First-principles data

Calculations on Zr3Pd2Al4 [C2/m, no. 12] with DFT-r2SCAN yield a colour CIELAB (L*) of 76, a colour CIELAB (a*) of 0.00, a colour CIELAB (b*) of 5 and a colour CIELAB (C*) of 5.
With DFT-r2SCAN, we obtain for La2Pd4Ge3Bi [P-4m2] a colour CIELAB (L*) of 75, a colour CIELAB (a*) of -3, a colour CIELAB (b*) of 10 and a colour CIELAB (C*) of 10.
With DFT-r2SCAN, we obtain for Ta6RhSn [Pm-3, no. 200] a colour CIELAB (L*) of 85, a colour CIELAB (a*) of 2, a colour CIELAB (b*) of 6 and a colour CIELAB (C*) of 7.
With DFT-r2SCAN, we obtain for V3Zn [Cmmm] a colour CIELAB (L*) of 79, a colour CIELAB (a*) of 0.00, a colour CIELAB (b*) of 3 and a colour CIELAB (C*) of 3.
With DFT-r2SCAN, we obtain for YCuSi [I41md] a colour CIELAB (L*) of 72, a colour CIELAB (a*) of 6, a colour CIELAB (b*) of 25 and a colour CIELAB (C*) of 26.
Calculations on Ba4Ni3C5 [C2/m, no. 12] with DFT-r2SCAN yield a colour CIELAB (L*) of 65, a colour CIELAB (a*) of 0.00, a colour CIELAB (b*) of 3 and a colour CIELAB (C*) of 3.
Calculations on Ba4CuAu3 [Pmm2] with DFT-r2SCAN yield a colour CIELAB (L*) of 72, a colour CIELAB (a*) of 7, a colour CIELAB (b*) of 13 and a colour CIELAB (C*) of 15.
Calculations on Ni2TiGa [P63/mmc, no. 194] with DFT-r2SCAN yield a colour CIELAB (L*) of 80, a colour CIELAB (a*) of -1, a colour CIELAB (b*) of 2 and a colour CIELAB (C*) of 2.
With DFT-r2SCAN, we obtain for Hf4O [Cmce] a colour CIELAB (L*) of 78, a colour CIELAB (a*) of 0.00, a colour CIELAB (b*) of -2 and a colour CIELAB (C*) of 2.
With DFT-r2SCAN, we obtain for Ca2Pt2In3Ga [Cm, no. 8] a colour CIELAB (L*) of 76, a colour CIELAB (a*) of 5, a colour CIELAB (b*) of -1 and a colour CIELAB (C*) of 5.
Calculations on HfTiCAs [P63mc] with DFT-r2SCAN yield a colour CIELAB (L*) of 72, a colour CIELAB (a*) of -2, a colour CIELAB (b*) of 1 and a colour CIELAB (C*) of 2.
With DFT-r2SCAN, we obtain for Sr2MgAu2Zn [Ibam, no. 72] a colour CIELAB (L*) of 82, a colour CIELAB (a*) of 0.00, a colour CIELAB (b*) of -5 and a colour CIELAB (C*) of 5.